Crystal  Symmetry  Functional  Modulus of elasticity in shear [GPa]  Modulus of elasticity in tension [GPa]
AlBeB₃O₇  No. 215  DFT-r2SCAN  156  374
Ca₇Si₁₆O₃₉  No. 147  DFT-r2SCAN  26  63
α-Be₁₇Ti₂  -  DFT-r2SCAN  157  337
AlMoWB₂  No. 63  DFT-r2SCAN  149  377
MgNaB₄  No. 191  DFT-r2SCAN  89  213
Mg4Ti2Ta3N9  P-3m1  DFT-r2SCAN  169  409
AgBiO2  P21/m  DFT-r2SCAN  17  45
Al₂AgLiTe₄  No. 82  r²SCAN+rVV10  16  42
Al₃Li₂KAsP₃  No. 44  r²SCAN+rVV10  30  75
pyrite-type magnesium ditelluride  -  DFT-r2SCAN  25  63
MoBO3  Cmcm  r²SCAN+U  56  152
Y₂CS  No. 166  DFT-r2SCAN  80  194
BeIn2S4  Pnma  DFT-r2SCAN  33  86
In₃AgCu₂Mg₈  No. 65  DFT-r2SCAN  22  57
Ti₂ScB₄C  No. 166  DFT-r2SCAN  228  515
BiLuCl₆  No. 146  DFT-r2SCAN  4  11